Q: What does r2SCAN+rVV10 give for polar orthorhombic (Pca21) ZrO2 (clamped to the polar phase's (111) plane at +1% biaxial strain, in its own lowest orientation)?
A: The effective CN of Zr is 6.7, the mean bond length of zirconium atoms is 2.152 Å, the effective CN of O is 3.4 and the mean bond length of oxygen atoms is 2.151 Å.

Q: What does r2SCAN+rVV10 give for non-polar orthorhombic (Pbcn) HfO2 with Zr on 75% of the cation sites, with the dopants filling adjacent cation planes in turn, normal to the polar phase's b axis (stress-free, Zr24Hf8O64 cell)?
A: The effective CN of Zr is 5.8, the mean bond length of zirconium atoms is 2.097 Å, the effective CN of Hf is 5.8, the mean bond length of hafnium atoms is 2.079 Å, the effective CN of O is 2.9 and the mean bond length of oxygen atoms is 2.092 Å.

Task: estimate the r2SCAN+rVV10 result for antipolar orthorhombic (Pbca) HfO2 with Zr on 25% of the cation sites, with the dopants filling adjacent cation planes in turn, normal to the polar phase's a axis (stress-free, Hf24Zr8O64 cell).
Answer: effective CN of Zr 6.8, mean bond length of zirconium atoms 2.148 Å, effective CN of Hf 6.9, mean bond length of hafnium atoms 2.135 Å, effective CN of O 3.5 and mean bond length of oxygen atoms 2.136 Å

Q: What does r2SCAN+rVV10 give for N-doped m-ZrO₂ (P21/c), 6.25% of anion sites substituted, with 3.12% compensating O vacancies (stress-free, Zr32O58N4 cell)?
A: The effective CN of Zr is 6.5, the mean bond length of zirconium atoms is 2.141 Å, the effective CN of O is 3.4, the mean bond length of oxygen atoms is 2.143 Å, the effective CN of N is 3.8 and the mean bond length of nitrogen atoms is 2.134 Å.

Task: estimate the r2SCAN+rVV10 result for CaZrO₃ in its perovskite form ((001) film at +3% biaxial strain, space group Cc) (remark: not checked against measurements).
Answer: effective coordination number (ECN) of zirconium 5.8, maximum displacement d_max of Zr from its ideal site 0.22 Å and maximum displacement d_max of O from its ideal site 0.60 Å

Task: estimate the r2SCAN+rVV10 result for SrZrO₃ in its perovskite form ((110) film at +2% biaxial strain, space group Pnma) (remark: not checked against measurements).
Answer: effective coordination number (ECN) of zirconium 6, maximum displacement d_max of Zr from its ideal site 0.00 Å and maximum displacement d_max of O from its ideal site 0.45 Å

Q: What does r2SCAN+rVV10 give for polar orthorhombic (Pca21) ZrO2 with S on 6.25% of the anion sites (stress-free, Zr32O60S4 cell)?
A: The effective CN of Zr is 6.5, the mean bond length of zirconium atoms is 2.160 Å, the effective CN of O is 3.4, the mean bond length of oxygen atoms is 2.153 Å, the effective CN of S is 3.7 and the mean bond length of sulfur atoms is 2.555 Å.